Computed values

Fe2Rh5Si (space group Pbam); DFT (PBEsol); B_0: 247 GPa